DFT results

α-cristobalite SiO2(101) with 4.9 single silanols per nm², Al atom (in C6H19AlN3; bonded to 3 N, and to O of the surface) of reacted Al(NMe2)3 (turned into C6H19AlN3 (with H from the slab, on O)), coverage 0.61 per nm²
functional: r2SCAN ΔSCF on r2SCAN+rVV10 geometries
remark: its lab check passed, but had no case like this; its calibration, in a metal, may not carry over; other products may be lower
core-level Al 2p3/2 binding energy (from the vacuum level of the adsorbate-free surface, calibrated to one measured line): 79.05 eV

Al₂O₃ (amorphous, 7.2 surface F per nm²), surface Al atom (bonded to 2 F and O, and to F of the adsorbate; 0.2 Å below the adsorbate-free surface's top heavy atom) beside intact adsorbed BF3, coverage 0.90 per nm²
functional: PBEsol ΔSCF on r2SCAN+rVV10 geometries
remark: its lab check passed, but had no case like this; one small patch, and a learned potential made the glass; the surface is metastable, as it has a lower form; its calibration, in a metal, may not carry over; a bond of the surface opens
core-level Al 2p3/2 binding energy (from the vacuum level of the adsorbate-free surface, calibrated to one measured line): 81.07 eV

NiAl(110) (clean surface), Al atom (bonded to H and N, and to 2 Ni of the surface) of intact adsorbed AlH3(NMe3), coverage 1.08 per nm²
functional: r2SCAN ΔSCF on r2SCAN+rVV10 geometries
remark: its lab check passed, but had no case like this; its calibration, in a metal, may not carry over
core-level Al 2p3/2 binding energy (from the Fermi level, calibrated to one measured line): 73.24 eV

gaseous aluminium triiodide (AlI3), Al atom (bonded to 3 I), isolated molecule
functional: HSE06 ΔSCF on r2SCAN+rVV10 geometries
remark: its lab check passed, but lacked some of these elements; its calibration, in a metal, may not carry over
core-level Al 2p3/2 binding energy (from the vacuum level, calibrated to one measured line): 81.73 eV

bare Ir(111) slab, Al atom (in C3H9AlN; bonded to N, and to 3 Ir of the surface) of reacted AlH3(NMe3) (split into C3H9AlN (on Ir) and 3 × H (on Ir)), coverage 0.98 per nm²
functional: RPBE ΔSCF on r2SCAN+rVV10 geometries
remark: its lab check passed, but had no case like this; its calibration, in a metal, may not carry over; other products may be lower
core-level Al 2p3/2 binding energy (from the Fermi level, calibrated to one measured line): 73.62 eV

AlN(101̄0) (clean surface), surface Al atom (bonded to 3 N, and to Cl of the adsorbate; 0.1 Å above the adsorbate-free surface's top heavy atom) beside reacted BCl3 (split into BCl2 (on Al and N) and Cl (on Al)), coverage 1.08 per nm²
functional: r2SCAN ΔSCF on r2SCAN+rVV10 geometries
remark: its lab check passed, but had no case like this; its calibration, in a metal, may not carry over; other products may be lower
core-level Al 2p3/2 binding energy (from the vacuum level of the adsorbate-free surface, calibrated to one measured line): 77.70 eV

RuAl(110) (clean surface), surface Al atom (bonded to 6 Ru and 2 Al, and to F of the adsorbate; level with the adsorbate-free surface's top heavy atom; one of 2 alike) beside reacted F2 (split into 2 × F (on Al and Ru)), coverage 1.00 per nm²
functional: RPBE ΔSCF on r2SCAN+rVV10 geometries
remark: its lab check passed, but had no case like this; its calibration, in a metal, may not carry over; other products may be lower
core-level Al 2p3/2 binding energy (from the Fermi level, calibrated to one measured line): 72.38 eV

clean CoSi₂(111) surface with Si–Co–Si trilayer termination, Al atom (bonded to 3 C, and to Si and Co of the surface) of intact adsorbed AlMe3, coverage 0.91 per nm²
functional: r2SCAN ΔSCF on r2SCAN+rVV10 geometries
remark: its lab check passed, but had no case like this; its calibration, in a metal, may not carry over; at best metastable, as a reacted form is lower
core-level Al 2p3/2 binding energy (from the Fermi level, calibrated to one measured line): 72.51 eV

bare Al(111), surface Al atom (bonded to 9 Al; level with the surface's top heavy atom; one of 16 alike)
functional: r2SCAN ΔSCF on r2SCAN+rVV10 geometries
remark: its lab check passed, but had no case like this
core-level Al 2p3/2 binding energy (from the Fermi level, calibrated to one measured line): 72.58 eV
core-level Al 2p3/2 binding-energy shift (relative to the substrate's own line): -0.07 eV
initial-state part of the Al 2p3/2 shift (relative to the substrate's own line): 0.05 eV
final-state (screening) part of the Al 2p3/2 shift (relative to the substrate's own line): -0.12 eV

hydroxylated (1̄11) surface of monoclinic HfO₂ with 2.3 terminal and 2.3 bridging OH groups per nm², Al atom (bonded to 3 Cl, and to 2 O of the surface) of intact adsorbed AlCl3, coverage 0.76 per nm²
functional: r2SCAN ΔSCF on r2SCAN+rVV10 geometries
remark: its lab check passed, but had no case like this; its calibration, in a metal, may not carry over
core-level Al 2p3/2 binding energy (from the vacuum level of the adsorbate-free surface, calibrated to one measured line): 79.61 eV

Si(100)-(2×1), with one Cl on each dimer atom, Al atom (in C2H6Al; bonded to 2 C, and to Cl of the surface) of reacted AlMe3 (split into C2H6AlCl (with Cl from the slab, with no bond to the surface) and CH3 (on Si)), coverage 0.85 per nm²
functional: PBEsol ΔSCF on r2SCAN+rVV10 geometries
remark: its lab check passed, but had no case like this; its calibration, in a metal, may not carry over; other products may be lower
core-level Al 2p3/2 binding energy (from the vacuum level of the adsorbate-free surface, calibrated to one measured line): 79.18 eV

clean (001)-oriented C54 TiSi₂ surface, Al atom (bonded to 3 C, and to Si and 2 Ti of the surface) of intact adsorbed AlMe3, coverage 0.64 per nm²
functional: r2SCAN ΔSCF on r2SCAN+rVV10 geometries
remark: its lab check passed, but had no case like this; the thin slab distorts; the surface is metastable, as it has a lower form; its calibration, in a metal, may not carry over; a bond of the surface opens
core-level Al 2p3/2 binding energy (from the Fermi level, calibrated to one measured line): 73.52 eV